Simulation summary

[r2SCAN+rVV10] amorphous Si43Y26Al24B7 oxide (remark: a learned potential made the glass; this method failed its lab check; its conductivities tend to be low): κ_AF at 300 K = 0.811 W m⁻¹ K⁻¹, coefficient of thermal diffusivity at 300 K = 0.391 mm²/s
[r2SCAN+rVV10] Ga29S24Sb18Se29 glass (remark: a learned potential made the glass; this method failed its lab check; its conductivities tend to be low): κ_AF at 300 K = 0.206 W m⁻¹ K⁻¹, coefficient of thermal diffusivity at 300 K = 0.140 mm²/s
[r2SCAN+rVV10] amorphous Zn79In13Mg8 oxide (remark: a learned potential made the glass; this method failed its lab check; its conductivities tend to be low): κ_AF at 300 K = 0.792 W m⁻¹ K⁻¹, coefficient of thermal diffusivity at 300 K = 0.293 mm²/s
[r2SCAN+rVV10] HfO2-La2O3-SrO glass (20.5 mol% La2O3 and 9.6 mol% SrO, balance HfO2) (remark: a learned potential made the glass; this method failed its lab check; its conductivities tend to be low): κ_AF at 300 K = 0.740 W m⁻¹ K⁻¹, coefficient of thermal diffusivity at 300 K = 0.322 mm²/s
[r2SCAN+rVV10] SiOxNy glass (N/(N+O) = 0.48) (remark: a learned potential made the glass; this method failed its lab check; its conductivities tend to be low): κ_AF at 300 K = 1.15 W m⁻¹ K⁻¹, coefficient of thermal diffusivity at 300 K = 0.590 mm²/s
[r2SCAN+rVV10] amorphous Si10Te50S40 (remark: a learned potential made the glass; this method failed its lab check; its conductivities tend to be low): κ_AF at 300 K = 0.143 W m⁻¹ K⁻¹, coefficient of thermal diffusivity at 300 K = 0.118 mm²/s
[r2SCAN+rVV10] SiOxNy glass (N/(N+O) = 0.85) (remark: a learned potential made the glass; this method failed its lab check; its conductivities tend to be low): κ_AF at 300 K = 1.39 W m⁻¹ K⁻¹, coefficient of thermal diffusivity at 300 K = 0.678 mm²/s
[r2SCAN+rVV10] amorphous Zn40Al31Ga29 oxide (remark: a learned potential made the glass; this method failed its lab check; its conductivities tend to be low): κ_AF at 300 K = 0.812 W m⁻¹ K⁻¹, coefficient of thermal diffusivity at 300 K = 0.322 mm²/s
[r2SCAN+rVV10] amorphous Al73Si22Ba5 oxide (remark: a learned potential made the glass; this method failed its lab check; its conductivities tend to be low): κ_AF at 300 K = 1.16 W m⁻¹ K⁻¹, coefficient of thermal diffusivity at 300 K = 0.536 mm²/s
[r2SCAN+rVV10] In2O3-SiO2-Ga2O3-SnO2 glass (29.9 mol% In2O3, 19 mol% SnO2 and 16.1 mol% Ga2O3, balance SiO2) (remark: a learned potential made the glass; this method failed its lab check; its conductivities tend to be low): κ_AF at 300 K = 0.662 W m⁻¹ K⁻¹, coefficient of thermal diffusivity at 300 K = 0.287 mm²/s
[r2SCAN+rVV10] Al0.87Ti0.13O1.565 glass (remark: a learned potential made the glass; this method failed its lab check; its conductivities tend to be low): κ_AF at 300 K = 1.48 W m⁻¹ K⁻¹, coefficient of thermal diffusivity at 300 K = 0.594 mm²/s
[r2SCAN+rVV10] SiOxNy glass (N/(N+O) = 0.5) (remark: a learned potential made the glass; this method failed its lab check; its conductivities tend to be low): κ_AF at 300 K = 1.13 W m⁻¹ K⁻¹, coefficient of thermal diffusivity at 300 K = 0.596 mm²/s